Crystal & Case & Functional & Remark & Result \\
\hline
the gas-phase dissociative electron attachment e⁻ + ScCl3(NH3) → ScCl2(NH3) + Cl⁻ & - & CCSD(T)//ωB97X-D3(BJ) & not checked against measurements & thermochemical threshold at 0 K 1.96 eV \\
elementary step SiCl$_{2}$N(CH$_{3}$)$_{2}$* + * → SiClN(CH$_{3}$)$_{2}$* + Cl* on NbSi$_{2}$(10$\bar{1}$2) with Si termination & - & RPBE//rev-vdW-DF2 & - & forward activation barrier from the adsorbed reactant 0.63 eV \\
MoOCl$_{3}$ + Al → MoOCl$_{2}$ + AlCl reaction with all species adsorbed on Mo(110) & - & harmonic transition-state theory on rev-vdW-DF2 & this method missed its lab check on barriers; the saddle is mainly another motion than the bond's breaking; further bonds break past the saddle & log₁₀(k$_{1}$/s⁻¹), forward step, per site with θ = 1 for each adsorbed reactant, T = 200 °C 7.9; log₁₀(k$_{1}$/s⁻¹), forward step, per site with θ = 1 for each adsorbed reactant, T = 300 °C 8.8; log₁₀(k$_{1}$/s⁻¹), forward step, per site with θ = 1 for each adsorbed reactant, T = 400 °C 9.4; log10 of the reverse rate constant in s⁻¹ at 300 °C, per site at unit coverages 7.8 \\
Ta-doped 2H-WSe$_{2}$ (P63/mmc, 12.5% of W sites substituted, 2.0×10²¹ cm⁻³) & bulk layered crystal, periodic array of neutral dopants, at the undoped r2SCAN+rVV10 lattice, no spin-orbit coupling & r2SCAN on r2SCAN+rVV10 geometries & not checked against measurements & E$_{V}$(doped) − E$_{V}$(undoped) with the host cores aligned 0.189 eV; Bloch character retained by the valence band edge 94 %; Ta character at the top of the valence band 10 %; doping-induced conduction band edge shift (aligned at the host cores) 0.098 eV; spectral weight retained by the conduction band edge 94 %; projection of the CBM state onto Ta 2.4 % \\